First-principles data

α-cristobalite SiO2(101) with 4.9 single silanols per nm², band of the rock of CH3 bonded to N (mixed with the antisymmetric N-C stretch of CH3 bonded to N; the lower in wavenumber of 2 such; 10 modes per cell) at the reacting site after the step Al-O-H* + Hf(NMe2)4 → Al-O-Hf(NMe2)3* + HNMe2 (earlier: AlMe3 monomer binds at O-H and loses Me as CH4, then H2O replaces the grafted group's Me with OH, releasing CH4 (twice)), 1.6 nm² cell by r2SCAN+rVV10 (remark: such values missed their lab check in r2SCAN+rVV10; the product may have lower forms) → intensity-weighted mean harmonic frequency 1128 1/cm, harmonic frequency ω of the deuterated analog (D for H) 889 1/cm
near-interfacial Si-site C in the SiO2/4H-SiC(11-20) system, site 0.9 Å into 4H-SiC from slab interface 1 by TASK (remark: one site in one model; shallow levels aren't counted) → equilibrium defect charge at EF − EV = 0, referenced to the 4H-SiC valence band 0.00 e, lowest-formation-energy charge state at the 4H-SiC conduction band minimum -1 e
gaseous MoO2EtCl, name: chloro(ethyl)dioxomolybdenum by G0W0@ωB97X-D3(BJ)//ωB97X-D3(BJ) (remark: not checked against measurements) → binding energy of occupied level 13, counted from the highest, with levels of like energy grouped 16.2 eV, binding energy of occupied level 14, counted from the highest, with levels of like energy grouped 20.9 eV, binding energy of occupied level 15, counted from the highest, with levels of like energy grouped 24.8 eV, binding energy of occupied level 16, counted from the highest, with levels of like energy grouped 25.0 eV, binding energy of occupied level 17, counted from the highest, with levels of like energy grouped 28.4 eV
substitutional Y on the W site with an adjacent H adatom in freestanding single-layer 2H-WS2 by HSE06 (remark: the same atoms are lower as another defect; such sites, shapes and spins missed their lab check) → Bader charge on Y (q = 0) 1.76 e, d(H–S) to the nearest neighbour at q = 0 1.35 Å, vertical distance of H above the outermost atomic plane, charge 0 1.19 Å, Bader charge on H (q = 0) 0.08 e, total magnetic moment (spin only) in charge state -1 1 Bohr magnetons, d(Y–S) to the nearest neighbour at q = -1 2.58 Å
cubic Y2O3 in Ia-3, Ge on Y's site next to N on O's site, charge +1, spin 1/2, on the Y site with 6 O at a mean 2.28 Å, about C1 symmetry, nucleus: Ge with 3 O at 1.82 to 1.83 Å and 1 N at 1.86 Å, part of the defect, 1.86 Å from the atom with the most spin by HSE06 → nuclear quadrupole coupling constant CQ of ⁷³Ge 37.1 MHz, asymmetry parameter η 0.38, site spin magnetisation (Voronoi-cell integration) -0.009 electrons, spin-up minus spin-down s occupation in the atom's PAW sphere -0.007 electrons, p contribution to the site's PAW-sphere spin magnetisation -0.010 electrons, d contribution to the site's PAW-sphere spin magnetisation 0.004 electrons
Cu (copper) in Fm-3m, No. 225, solute Pd on the (111) surface, stepped (557) surface, unreconstructed, close-packed {100}-faceted steps, 12.4 Å terraces, atomic Pd adsorbed at hcp terrace sites 7.6 Å apart parallel to the step by PBEsol → perpendicular distance d⊥ above the bulk-terminated terrace 1.87 Å, shortest palladium-copper distance 2.43 Å
bare RuO2(110), ordered monolayer of the amine C8H19N (R-NH2 → RNH2*, R = octyl), 3.4 molecules per nm², 2 per cell by r2SCAN+rVV10 on rev-vdW-DF2 geometries (remark: not checked against measurements; r2SCAN+rVV10's magnetism here may be an artefact) → substrate workfunction (WF) before SAM deposition 5.61 eV
amorphous In-Ga-Zn oxide (In:Ga:Zn = 1:4:1), O atom (bonded to 3 Ga; 2.88 Å from the defect) at an O vacancy (charge +2; the missing O was bonded to 1 In and 2 Ga; nearest metals Ga at 2.6 Å, In at 2.6 Å, Ga at 2.8 Å, Ga at 3.0 Å and Ga at 3.2 Å) by r2SCAN (remark: such values missed their lab check; a learned potential made the glass) → C_Q (e²qQ/h) of ¹⁷O 4.94 MHz, electric field gradient asymmetry parameter 0.13
interstitial H near the interface of GeO2 on Ge(110), 5.6 Å into the amorphous GeO2 from interface 2, bonded to 1 O at charge +1, bonded to 1 O at charge -1 by HSE06 (remark: one site in one model; shallow levels aren't counted; its rebonding leaves an atom further out short of a bond; the H stays a proton, with its electrons on the stack's own atoms) → stable charge state at the Ge VBM 1 e, thermodynamically stable charge state for EF at the Ge CBM -1 e
F/NH-terminated a-Si3N4 (4.3 F/nm², 4.3 NH/nm²), etch step (*N)2(*NH)SiF + HF(g) + H2O(g) → (*N)(*NH)SiF2 + *NH + H2O(g) (HF breaking the Si-N back bond (to *N), with H2O as the proton's relay), Si site with initial bond lengths Si-F 1.59 Å and Si-N 1.69, 1.80, 1.84 Å, breaking the 1.80 Å bond, 1.16 nm² cell by rev-vdW-DF2//r2SCAN+rVV10 (remark: not checked against measurements; its edge-sharing tetrahedra may be unusually reactive; one patch of a glass that a learned potential made; one site of one small amorphous model; the surface is metastable, as it has a lower form) → ΔE (separated reactants → adsorbed products) -0.56 eV
interstitial H near the interface of Si3N4 on GaN(1-100), 0.8 Å into the amorphous Si3N4 from interface 2, bonded to 1 N at charge +1, bonded to 1 Ga + 1 Si at charge -1 by r2SCAN (remark: one site in one model; a metastable level in HSE06; the same calculation in HSE06 missed its lab check) → thermodynamic charge transition level ε(0/-1) referenced to the GaN valence band maximum 1.22 eV
(2×1)-reconstructed silicon (100) surface with one bromine atom bonded to each dimer atom, one impact of a neutral 50 eV Ar atom, incident at 30° from the normal, on a line that passes 1.73 Å from Br 2.1 Å above the top and 1.54 Å from Si 1.2 Å below the top, slab at 0 K, at the moment of the greatest force on the projectile by HSE06 on r2SCAN geometries (remark: not checked against measurements; one trajectory, not a mean) → relative potential energy (reference: substrate at rest, projectile far from the surface) 23.41 eV
ordered Hf0.5Zr0.5O2 in Pc, No. 7, H interstitial next to a La substitutional on Hf, polar o-phase, (001) planes stacked Hf/Zr/Hf/Zr, q = +1, spin state S = 1/2, local symmetry ~C1 by DD-PBE0 on HSE06 geometries (remark: a lower, rearranged state exists) → net spin magnetization summed over all H sites 0.00 electrons, net spin magnetization summed over all Hf sites -0.02 electrons, net spin magnetization summed over all La sites 0.03 electrons, net spin magnetization summed over all O sites 0.99 electrons, net spin magnetization summed over all Zr sites -0.01 electrons
Rh(CF3C(O)CC(CF3)O)(CO)2(a) → Rh(CO)2(a) + CF3C(O)CC(CF3)O(a) on rhodium (211) by harmonic transition-state theory on optB88-vdW//rev-vdW-DF2 (remark: the same calculation in rev-vdW-DF2 missed its lab check on barriers; the barrier may be too low, as DFT didn't follow the whole path) → decadic logarithm of the forward rate coefficient in s⁻¹ at 200 °C 4.7, decadic logarithm of the forward rate coefficient in s⁻¹ at 300 °C 6.1, decadic logarithm of the forward rate coefficient in s⁻¹ at 400 °C 7.2, log10 kb (s⁻¹ per site, unit coverages) at 300 °C 8.1
amorphous oxide with a metal composition of In:Ga:Zn = 1:1:4, Ga atom (with a share of the trapped electrons; neighbours O at 1.86, 1.88 and 2.05 Å; nearest metal Zn at 2.41 Å; 2.38 Å from the defect) at an O vacancy holding one H (charge -1; as H on metal; the missing O was bonded to 2 Ga and 2 Zn; nearest metals Zn at 1.3 Å, Ga at 1.9 Å, Ga at 2.4 Å, Zn at 2.5 Å and Zn at 2.9 Å) by LAK ΔSCF on r2SCAN geometries (remark: not checked against measurements; a learned potential made the glass; metals trap two of the electrons, and in HSE06 such forms are almost never as stable as charge +1; without the cell's charged background, about 0.2 eV higher per unit of positive charge) → EB(Ga 2p) − ⟨EB(Ga 2p, defect-free film)⟩ -0.44 eV
elementary step SiFI2* + * → SiFI* + I* on Mo5Si3(110) with Si termination by optB88-vdW//rev-vdW-DF2 (remark: the same calculation in rev-vdW-DF2 missed its lab check; further bonds break past the saddle) → activation energy (Ea) relative to the adsorbed reactant state 0.09 eV
S at the coincidence interface of Ru(0001) with N-terminated wurtzite AlN(000-1), one solute atom per 0.76 nm², matched at 4:3 surface cells, rotated by 30°, AlN strained by 0.5% and 0.5% by RPBE (remark: the same calculation in r2SCAN missed its lab check; an idealized interface, with no sites tried inside the AlN; includes a transfer of charge that parted faces wouldn't have) → Rice-Wang change in work of separation per solute atom, solute on the AlN fracture surface (negative if embrittling) -1.23 eV
amorphous Al2O3 with 7.2 OH/nm², band of the Al-O stretch of OH bonded to Al (one mode per cell) at the reacting site before the step O-H* + SiMe3(NMe2) → O-SiMe3* + HNMe2, cell area 1.1 nm² by r2SCAN+rVV10 (remark: not checked against measurements; one small patch, and a learned potential made the glass) → IR band intensity per simulation cell (electric field along the surface normal) 31 km/mol
hydroxylated hexagonal La2O3(0001) (10.0 OH nm⁻²), reaction O-H* + Zr(NEtMe)4 → O-Zr(NEtMe)3* + HNEtMe (first ligand exchange), 1.20 nm² surface cell by rev-vdW-DF2//r2SCAN+rVV10 (remark: not checked against measurements; includes a rearrangement after desorption) → E_des of the gaseous product -0.28 eV
the reaction ScBr3* + Al* → ScBr2* + AlBr* on Al/Sc-terminated Al3Sc(111) precovered with 16.4 Al per nm², 1.16 nm² cell by RPBE//rev-vdW-DF2 (remark: the surface itself rearranges; the layer rearranges into a lower form than its reference; an adsorbed state may be short-lived) → Ea relative to separately adsorbed reactants 0.77 eV
adsorbed SiH4 on Si-terminated NbSi2(10-12) carrying 16.3 pre-adsorbed F per nm², surface cell area 1.53 nm² by r2SCAN+rVV10//rev-vdW-DF2 (remark: the same calculation in rev-vdW-DF2 missed its lab check on clean surfaces; the surface itself rearranges; it may split as it lands; an adsorbed state may be short-lived; the layer has a lower arrangement that the search missed; may include a further rebuilding of the surface; it binds differently on the clean surface) → change in adsorbate binding energy from the clean surface (positive = weakened, negative = strengthened) 0.67 eV
calcium-doped Hf0.25Zr0.75O2, monoclinic P21/c polymorph, 6.25% cation-site substitution, 3.12% of O sites vacant as compensation, fully relaxed Zr23Hf7Ca2O62 supercell, one special quasi-random structure by r2SCAN+rVV10 → average Born effective charge of Ca 2.55 e, average Born effective charge of Zr 5.20 e, average Born effective charge of Hf 5.19 e, average Born effective charge of O -2.60 e
Si-N cleavage reaction in the SiN_x wet etch by aqueous HF (model cluster Si(OH)3-NHSiH3), no explicit water beyond the model, etchant concentration 1 mol·L⁻¹, associative mechanism by ωB97M-V/C-PCM//B3LYP-D4 (remark: this method missed its lab check) → Gibbs free energy of the reactant complex relative to the separated reactants at 25 °C 3.9 kJ mol⁻¹, G_rel of the Si–F bond-forming, H-transfer transition state TS1 (25 °C, zero at separated reactants) 53.7 kJ mol⁻¹, ΔG of the adduct intermediate with respect to the separate reactants at 25 °C -38.5 kJ mol⁻¹, Gibbs free energy of TS2 (Si–N bond cleavage) relative to the separated reactants at 25 °C -30.3 kJ mol⁻¹, Gibbs free energy of the product complex relative to the separated reactants at 25 °C -58.3 kJ mol⁻¹
Si2Cl6 adsorbed on hydroxylated monoclinic HfO2(001), with 7.6 bridging OH per nm², coverage 0.95 per nm², intact by HSE06-D3//r2SCAN+rVV10 (remark: not checked against measurements; partly dissociated, with a bond stretched by over 18%) → adsorption energy E_ads (negative = exothermic) -2.46 eV
amorphous oxide with a metal composition of In:Ga:Zn = 1:2:1, In atom (bonded to 6 O at 2.12 to 2.61 Å), non-defective cell, melt-quench realization 7 by HSE06 on r2SCAN geometries (remark: such values missed their lab check, which had only other elements; a learned potential made the glass) → quadrupole coupling constant C_Q of ¹¹⁵In 327 MHz
W on Zn's site near the interface of amorphous Al2O3 on amorphous InGaZn4O7, 2.7 Å into the amorphous InGaZn4O7 from interface 1 by TASK (remark: one site in one model; shallow levels aren't counted) → equilibrium charge state over the entire bandgap of amorphous InGaZn4O7 4 e
unsupported 6-cation-layer Hf0.5Zr0.5O2 (001) slab cleaved from the monoclinic P21/c phase, Hf and Zr in alternate planes, 2×1 cell, bare, doped with 1 Y for Hf and 1 interstitial H per 53 Å² cell, dopants in the outermost cation layer at the face with the lower vacuum level before doping by r2SCAN+rVV10 (remark: this method missed its lab check) → dopant segregation energy E_seg referenced to the film's middle layers (negative when segregation is favoured) -1.704 eV per Y
clean TiN(100), O atom (bonded to C and Si, and to Ti of the surface; O-C 1.41 Å, O-Si 1.83 Å, O-surface Ti 2.07 Å; one of 2 alike) of intact adsorbed Si(nPr)(OMe)3, at a coverage of 0.56/nm² by r2SCAN ΔSCF on r2SCAN+rVV10 geometries (remark: not checked against measurements; the hole is probably overscreened in this small cell) → core-level O 1s binding-energy shift (relative to O bonded to C and Si in gaseous Si(nPr)(OMe)3, after adding the adsorbate-free surface's work function) -2.33 eV, final-state (screening) part of the O 1s shift (relative to O bonded to C and Si in gaseous Si(nPr)(OMe)3, after adding the adsorbate-free surface's work function) -2.38 eV
amorphous In-Zn oxide (In:Zn = 5:1), O atom (bonded to 3 In; 2.85 Å from the defect) at interstitial H (charge -1; as H on metal; nearest metals In at 1.9 Å, In at 2.0 Å, Zn at 2.7 Å, In at 2.9 Å and In at 3.5 Å) by r2SCAN (remark: not checked against measurements; a learned potential made the glass; usually not the lowest form at this charge; includes a lasting rearrangement of the glass; without the cell's charged background, about 0.2 eV higher per unit of positive charge; with the core hole its sign may differ) → initial-state O 1s core-level shift (CLS) from the mean O binding energy in the defect-free film -0.48 eV, O 1s binding energy shift in the initial-state approximation, relative to the same atom without the defect 0.05 eV
sinoite (disilicon dinitride oxide), vanadium substitutional on Si, net magnetization 0 μB (q = +1), 1 μB (q = 0) by HISS → configuration coordinate displacement ΔQ for the +1/0 transition 1.34 amu^½ Å, ΔR_max between charge states +1 and 0 0.16 Å
bare Ru(0001) surface, band of the symmetric N-C stretch of CH3 bonded to N (4 modes per cell) at the reacting site after the step Hf(NMe2)4 → Hf(NMe2)3* + NMe2*, cell area 1.0 nm² by r2SCAN+rVV10 (remark: such values missed their lab check in r2SCAN+rVV10; the product may have lower forms) → intensity-weighted mean harmonic frequency 957 1/cm, harmonic frequency ω of the deuterated analog (D for H) 831 1/cm
TiAl (titanium monoaluminide) in P4/mmm, No. 123, Br_i migration, along [001], the fastest diffusion direction, p(HBr) = p(H2) = 1 bar, assuming a dilute solution and no compound formation by RPBE + harmonic transition-state theory on rescaled r2SCAN geometries and vibrations (remark: not checked against measurements; run without spin, though r2SCAN would give the crystal moments) → log₁₀[Φ/(atoms m⁻¹ s⁻¹)] at 100 °C -64.6, log₁₀[Φ/(atoms m⁻¹ s⁻¹)] at 400 °C -28.1, log₁₀[Φ/(atoms m⁻¹ s⁻¹)] at 800 °C -11.1